Computed values

We ran HSE06@PBE on Na6Cl5I in Cmmm, #65 (biaxial ε∥ = +0.5%, (001) plane) and found that its calculated band gap is 5.67 eV.
We ran hybrid DFT (HSE06) on PbZrBa2O6 in P4/mmm, #123 (using the Ba2TiPbO6 cell parameters) and found that its calculated lowest direct bandgap is 2.933 eV.
When Al7Ru2Nb3 in Fmmm, #69 (biaxial ε∥ = -1.5%, (100) plane) is calculated with DFT (PBE), the electronic DOS in a window of about ±0.4 eV centered on the Fermi energy is 0.695 states/eV per atom.
We ran GFN1-xTB (tight binding) on a 2D sheet of MoZrS4 (isotropic in-plane strain of +0.5%) and found that its calculated lowest direct bandgap is 0.279 eV.
When CuO in P63/mmc, #194 (at p = 4.5 GPa) is calculated with TPSS (remark: doubtful), the electronic DOS in a window of about ±0.4 eV centered on the Fermi energy is 0.928 states/eV per atom.
We ran rev-vdW-DF2 on Ge2SbAuTe5 in P3m1, #156 (biaxial ε∥ = -1%, (0001) plane) and found that its volume is 27.4 Å3/atom.
We ran PBE+U on Fe2PrF8 in Fmm2, #42 and found that its heat of formation is -3.25 eV/atom.
When NbZrCN in P4/mmm, #123 is calculated with DFT (PBEsol), the calculated band gap is 0.00 eV.